Calculated properties

| crystal | space group | system | functional | remark | surface energy per unit area [J m-2] |
|---|---|---|---|---|---|
| BaMg<sub>2</sub>Ag<sub>4</sub>Zn | R-3m, rhombohedral | (11-20) face, slab thickness = 6.9 Å | GGA-PBEsol | - | 0.8 |
| PtAu8 | I4/mmm | (001) surface, 6.1 Å film | EAM (force field) | - | 1.1 |
| PtZn<sub>3</sub> | I4/mmm, tetragonal | (100) face, slab thickness = 9.3 Å | r²SCAN | - | 1.5 |
| Hg<sub>3</sub>SeTe<sub>2</sub> | I-4m2, tetragonal | (100) face, slab thickness = 4.5 Å | GGA-PBEsol | - | 0.1 |
| Ag2In | Pnma | (010) surface, 8.4 Å film | rev-vdW-DF2 | doubtful: it includes the strain energy of another functional's geometry | 0.9 |
| Ba<sub>4</sub>Bi<sub>2</sub>S | C2/m, monoclinic | (001) face, slab thickness = 8.4 Å | HSE | - | 0.4 |
| Pd<sub>3</sub>Au<sub>3</sub>Cu<sub>2</sub> | Immm, orthorhombic | (100) face, slab thickness = 5.9 Å | HSE12 | doubtful: it includes the strain energy of another functional's geometry | 1.4 |
| YSc<sub>2</sub>N | R-3m, rhombohedral | (11-20) face, slab thickness = 6.5 Å | GGA-PBEsol | - | 1.4 |
| Ti<sub>6</sub>CO<sub>2</sub> | Pnnm, orthorhombic | (001) face, slab thickness = 13.3 Å | r²SCAN | - | 2.0 |
| VHf<sub>3</sub>NbC<sub>5</sub> | Imm2, orthorhombic | (010) face, slab thickness = 6.7 Å | rev-vdW-DF2 | doubtful: it includes the strain energy of another functional's geometry | 2.0 |
| CrNiP | Pnma | (001) surface, 10.0 Å film | r²SCAN | not the ground state; doubtful | 1.9 |
| CsCl-type LiTl | - | (110) face, slab thickness = 21.7 Å | LDA | doubtful: it includes the strain energy of another functional's geometry | 0.6 |